Computed values

At the transition-state theory with Eckart tunneling on PBE0-D3(BJ)//ωB97X-D3(BJ) level, the gas-phase abstraction Ir(acac)(cod) + OH → Ir(cyclo[CH2CH2CHCHCH2CHCHCH])(acac) + H2O (acac: acetylacetonate, cod: 1,5-cyclooctadiene) (remark: not checked against measurements; overstated, as the saddle lies below the reactants) shows a log₁₀ of the rate coefficient in cm³ molecule⁻¹ s⁻¹ at 100 °C in the high-pressure limit of -9.5, a log₁₀ of the rate coefficient in cm³ molecule⁻¹ s⁻¹ at 200 °C in the high-pressure limit of -10.1, a log₁₀ of the rate coefficient in cm³ molecule⁻¹ s⁻¹ at 300 °C in the high-pressure limit of -10.5 and a log₁₀ of the rate coefficient in cm³ molecule⁻¹ s⁻¹ at 400 °C in the high-pressure limit of -10.8.

According to PBE0-D3(BJ)//ωB97X-D3(BJ), the gas-phase dissociative electron attachment e⁻ + SeHPh → SeH + Ph⁻ (remark: not checked against measurements) has a thermochemical reaction threshold ΔE(0 K) of 2.23 eV.

At the ωB97M-V/SMD//B3LYP-D4 level, H$_{3}$O⁺-assisted hydrolysis of Ga(OH)$_{2}$(H$_{2}$O)–NHGa(OH)$_{2}$(H$_{2}$O) (a cluster mimicking GaN) at the Ga–N bond in water (reactants plus 3 explicit H2O, etchant conc. 1 M, hydrolysis route) (remark: this method missed its lab check; the metal has fewer neighbors than in many solids, so may react far more easily than its film; the metal may hold too few waters; ωB97M-V's barriers on metals are below measured ones; forms with a further bridge, which can be much lower, were left out) shows a ΔG‡(25 °C, largest rise from reactants or any earlier minimum) of 64.8 kJ mol⁻¹ and a log10 k (Eyring, per bond, k in s⁻¹, 25 °C, 1 M etchant) of 1.4.

According to harmonic transition-state theory on optB88-vdW//rev-vdW-DF2, *Ta(CH$_{3}$)Cl → *TaCl + *CH$_{3}$ on the Si-terminated (10$\bar{1}$2) facet of TaSi$_{2}$ (remark: the same calculation in rev-vdW-DF2 missed its lab check on barriers) has a log10(k$_{1}$/s⁻¹), forward step, T = 200 °C of 8.1, a log10(k$_{1}$/s⁻¹), forward step, T = 300 °C of 9.0, a log10(k$_{1}$/s⁻¹), forward step, T = 400 °C of 9.6 and a log10 of the reverse rate coefficient in s⁻¹ per surface site at 300 °C, for unit coverages of the reacting species of 5.1.

According to rev-vdW-DF2, an adlayer of Cp on Ir(111) (in-plane cell area 1.03 nm²) has an eΦ at an adsorbate coverage of 1.0 per nm² of 4.67 eV, a mean Bader charge per adsorbate at 1.0 per nm² of -0.07 e, an eΦ at an adsorbate coverage of 1.9 per nm² of 4.02 eV, a mean Bader charge per adsorbate at 1.9 per nm² of -0.19 e, an eΦ at an adsorbate coverage of 2.9 per nm² of 3.69 eV and a mean Bader charge per adsorbate at 2.9 per nm² of -0.27 e.

According to r²SCAN+rVV10, tetragonal P42/nmc ZrO$_{2}$ with Ce substituting 6.25% of the cations (lattice-matched to the polar phase's (001) plane under 0% biaxial strain, own minimum-energy orientation, cation disorder from a single Zr$_{30}$Ce$_{2}$O$_{64}$ SQS) has a volume per cation of 34.30 Å^3 and a mean in-plane stress (tensile positive) of 1.5 GPa.

At the rev-vdW-DF2//r²SCAN+rVV10 level, initially bare bixbyite In2O3(111), after replacing 3.4 O per nm² by 2 Cl each (1.78 nm² cell) (remark: a rebuilt layer, which a real surface needn't reach) shows a change in the vacuum level from the unmodified surface, with potentials aligned deep in the slab of 0.65 eV.

At the scalar-relativistic r²SCAN level, the Ca + Ta system (two neutral atoms in free space) (lowest state identified, spin-unrestricted SCF) shows a N$_{α}$ − N$_{β}$ at R = 0.7 Å of 1, a N$_{α}$ − N$_{β}$ at R = 0.8 Å of 1, a N$_{α}$ − N$_{β}$ at R = 0.9 Å of 3, a N$_{α}$ − N$_{β}$ at R = 1 Å of 1, a N$_{α}$ − N$_{β}$ at R = 1.1 Å of 3 and a N$_{α}$ − N$_{β}$ at R = 1.2 Å of 3.

At the HSE06 level, Re on Zr's site in monoclinic ZrO2 (space group P21/c) (net spin 0 μB at charge +3 and 1 μB at charge +2) (remark: from an extrapolated curve; such barriers missed their lab check, and real ones can be far lower) shows a classical electron capture barrier at charge +3 from the configuration coordinate diagram of 2.26 eV.

At the r²SCAN on r²SCAN+rVV10 geometries level, a surface Ni atom (bonded to 6 Al and 3 Ni, and to C and Ni of the adsorbate; 0.1 Å above the adsorbate-free surface's top heavy atom; one of 2 alike) beside reacted Ni(CO)4 (split into C3NiO3 (on Al and Ni) and CO (on Ni)) on bare NiAl(110) (coverage 1.08 per nm²) (remark: other products may be lower) shows a ground-state partial charge on Ni from Bader analysis of -1.20 e and a Q$_{Bader}$ of Ni (final state, incl. core-hole charge) of -0.57 e.

At the optB88-vdW//rev-vdW-DF2 level, an adlayer of CH3C on Mo(321) (1.11 nm² cell) shows an E$_{form}$ per adsorbate (mean, 0.9 nm⁻², reference states CH$_{4}$(g), H$_{2}$(g)) of 0.95 eV, an E$_{form}$ per adsorbate (mean, 2.7 nm⁻², reference states CH$_{4}$(g), H$_{2}$(g)) of 0.89 eV, an E$_{form}$ per adsorbate (mean, 4.5 nm⁻², reference states CH$_{4}$(g), H$_{2}$(g)) of 0.88 eV, an E$_{form}$ per adsorbate (mean, 5.4 nm⁻², reference states CH$_{4}$(g), H$_{2}$(g)) of 0.88 eV, an E$_{form}$ per adsorbate (mean, 7.2 nm⁻², reference states CH$_{4}$(g), H$_{2}$(g)) of 1.01 eV and an E$_{form}$ per adsorbate (mean, 9.0 nm⁻², reference states CH$_{4}$(g), H$_{2}$(g)) of 1.23 eV.

According to optB88-vdW//rev-vdW-DF2, molybdenum diphosphide (space group #36) (remark: not checked against measurements) has a ΔG$_{f}$(200 °C) in the harmonic approximation, relative to solid Mo and black P of -0.483 eV per atom, a ΔG$_{f}$(300 °C) in the harmonic approximation, relative to solid Mo and black P of -0.477 eV per atom and a ΔG$_{f}$(400 °C) in the harmonic approximation, relative to solid Mo and black P of -0.471 eV per atom.

At the r²SCAN+rVV10 level, a C atom (in C6H5S; bonded to 2 C and S, and to Co of the surface) of reacted PhSH (split into C6H5S (on Co) and H (on Co)) on adsorbate-free Co (0001) facet (adsorption density 1.19 nm⁻²) (remark: other products may be lower) shows a carbon–carbon bond length of 1.44 Å, a length of the C–S bond of 1.78 Å, a d(C–Co_surf) of 1.99 Å and a height h above the top non-H atom of the adsorbate-free slab of 2.0 Å.

At the r2SCAN level, Ru substituting for Al at the (101)[010] symmetric tilt grain boundary in θ-CuAl$_{2}$ (areal solute density 1.08 atoms/nm²) (remark: not checked against measurements; a lower structure of the clean boundary exists) shows a minimum E$_{seg}$ with respect to an equivalent bulk CuAl$_{2}$ site (negative if bound) of -0.53 eV.

At the r²SCAN+rVV10 level, a free-standing (11-20) film of 10 cation layers cut from wurtzite (P63mc) GaN (with 1 H2O taken up on each face per 29 Å² cell) (remark: not checked against measurements) shows a relative change in interlayer spacing from the bulk value for cation layers 1 and 2 (layer 1 at the surface, mean of the two faces) of -6.2 %, a relative change in interlayer spacing from the bulk value for cation layers 2 and 3 (layer 1 at the surface, mean of the two faces) of 1.8 %, a relative change in interlayer spacing from the bulk value for cation layers 3 and 4 (layer 1 at the surface, mean of the two faces) of -0.8 %, a relative change in interlayer spacing from the bulk value for cation layers 4 and 5 (layer 1 at the surface, mean of the two faces) of 0.2 % and a relative change in interlayer spacing from the bulk value for cation layers 5 and 6 (layer 1 at the surface, mean of the two faces) of -0.2 %.

According to HSE06 on r²SCAN geometries, an O atom (bonded to 1 In and 3 Zn; 2.81 Å from the defect) at interstitial H (charge -1; as H on metal; nearest metals Zn at 1.9 Å, In at 2.0 Å, In at 2.2 Å, Zn at 3.2 Å and Ga at 3.3 Å) in amorphous mixed oxide of indium, gallium and zinc in the atomic proportions 5:1:6 (remark: such values missed their lab check; a learned potential made the glass; usually not the lowest form at this charge; the sign means little, as η is near 1) has an oxygen-17 quadrupolar coupling C_Q of -2.14 MHz.

According to r2SCAN, W replacing Si at the (112)[1$\bar{1}$0] STGB in C11b MoSi$_{2}$ (solute coverage of one atom per 0.82 nm²) (remark: not checked against measurements) has a Rice-Wang ΔW$_{sep}$ per solute, most favorable free-surface site on either side of the fracture (< 0 embrittling) of 0.08 eV, a change in work of separation per area, solute in the most favourable surface site on either side of the fracture of 0.02 J m⁻² and an E(solute at its most stable site on either fracture surface) − E(solute substituted in bulk MoSi$_{2}$) of -2.44 eV.

According to ωB97X-D3(BJ), the gas-phase conversion of MoBr$_{4}$ to MoBr$_{3}$I via protonolysis by HI with release of HBr has an interatomic distance R(Mo-I) of the newly created bond in the first product of 2.54 Å, a Mayer bond order (MBO) of the newly formed Mo–I bond in the first product of 1.28, a q$_{Hirshfeld}$(Mo) in product 1 of 0.45 e, a H–Br internuclear separation for the new bond in the second-listed product of 1.42 Å and a Mayer bond order (MBO) of the newly formed H–Br bond in the second product of 0.99.

According to r2SCAN, wz-Al$_{0.75}$Sc$_{0.25}$N with Hf and compensating vacancies on 6.25% and 2.08% of the cation lattice sites, respectively ((0001)-oriented film at -1% biaxial strain, single Al$_{32}$Sc$_{12}$Hf$_{3}$N$_{48}$ special quasirandom structure) (remark: the same calculation in r2SCAN+rVV10 missed its lab check) has a squared thickness-mode coupling factor k_t² of 17.0 %.

At the a collision-limit estimate on r²SCAN-D4//PBE0-D3(BJ) level, the gas-phase reaction WO2Br2 → WO2Br + Br (remark: not checked against measurements) shows a log10 of the upper-bound first-order rate constant (s⁻¹) in the high-pressure limit at 200 °C of -25.8, a log10 of the upper-bound first-order rate constant (s⁻¹) in the high-pressure limit at 300 °C of -18.3 and a log10 of the upper-bound first-order rate constant (s⁻¹) in the high-pressure limit at 400 °C of -13.0.

At the ωB97M-V//ωB97X-D3(BJ) level, the gas-phase dissociation Ru(CO)(N2)⁺ → Ru(CO) + N2⁺ (remark: not checked against measurements; unsure, as CCSD(T) disagrees) shows a fragmentation energy at 0 K of 9.46 eV.

According to rev-vdW-DF2//PBE0-D3(BJ), the gas-phase reaction MoH2(EtCp)2 → Mo(EtCp)2 + H2 (remark: not checked against measurements) has a Δ$_{r}$H(298 K) of 133.7 kJ mol⁻¹.

According to ωB97M-V//ωB97X-D3(BJ), SO(OH) → S(OH) + O (gas phase) (remark: not checked against measurements) has a bond dissociation energy at 0 K of 4.95 eV.

At the PBEsol level, an uncharged 180° domain wall in an SnS-type monolayer of SnS (at +2% strain along the armchair axis with the other axis held, started on a row with an upper metal, two walls per 10 cells) (remark: not checked against measurements; the walls overlap; the wall may be at a saddle, and functionals differ widely) shows a domain-wall energy per unit length (negative when stripes are favoured) of 12.32 meV/Å and a polar displacement ratio u$_{max}$/u$_{0}$ (peak between walls over uniform layer) of 0.84.